First-principles data

La2MnZnN in P4/mmm / r2SCAN / shear modulus μ: 48.6 GPa / E: 121 GPa / Poisson's ratio ν: 0.25 / calculated density: 6.43 g/cc / bulk modulus (K): 79.3 GPa / A^U: 0.67
B2SeS2 in I41md / r2SCAN / shear modulus μ: 66.8 GPa / E: 155 GPa / Poisson's ratio ν: 0.16 / calculated density: 3.44 g/cc / bulk modulus (K): 75.7 GPa / A^U: 0.32
Na2HPO3·5H2O in Pmn21 / r2SCAN+rVV10 / shear modulus μ: 12.2 GPa / E: 32.6 GPa / Poisson's ratio ν: 0.34 / calculated density: 1.77 g/cc / bulk modulus (K): 32.2 GPa / A^U: 0.67
TmRu3B2 in P6/mmm / r2SCAN / shear modulus μ: 113 GPa / E: 293 GPa / Poisson's ratio ν: 0.30 / calculated density: 10.6 g/cc / bulk modulus (K): 242 GPa / A^U: 0.17
La5AuGa4Al15 in I4mm / r2SCAN / shear modulus μ: 35.5 GPa / E: 92.5 GPa / Poisson's ratio ν: 0.30 / calculated density: 5.05 g/cc / bulk modulus (K): 78.5 GPa / A^U: 0.31
Zr2Ti2GaC3 in P63/mmc / r2SCAN / shear modulus μ: 134 GPa / E: 318 GPa / Poisson's ratio ν: 0.19 / calculated density: 5.88 g/cc / bulk modulus (K): 171 GPa / A^U: 0.05
scheelite-type silver periodate / r2SCAN / shear modulus μ: 14.8 GPa / E: 40.6 GPa / Poisson's ratio ν: 0.37 / calculated density: 5.82 g/cc / bulk modulus (K): 52.0 GPa / A^U: 0.13 [measured: density = 5.57 g/cm³]
Ba4PtTi2O10 in Cmce / r2SCAN / shear modulus μ: 48.7 GPa / E: 126 GPa / Poisson's ratio ν: 0.29 / calculated density: 6.52 g/cc / bulk modulus (K): 102 GPa / A^U: 0.12